We ran r²SCAN on a neutral iron vacancy defect (next to 9 Fe and 3 Ni) in monoclinic Fe2CoNi in Cm (36-atom host supercell, chemical potentials taken from the elemental phases) and found that its energy of formation is 1.63 eV.
When monoclinic TaNb3Se3S3 in Pm is calculated with PBEsol, the heat of formation is -1.03 eV per atom.
We ran r2SCAN+SOC on cadmium replacing tungsten (6-fold site) in monoclinic pentatungsten trisilicide (W5Si3) in C2/c (1 in every 20 substituted) (remark: doubtful: it includes the strain energy of another functional's geometry) and found that its substitutional energy is 3.09 eV.
We ran HSE06 on W substituting for Mo in MoAl5 in R-3c (1 in 8) and found that its density of electronic states g(E) within roughly 0.4 eV on either side of the Fermi level is 0.208 states/eV per atom.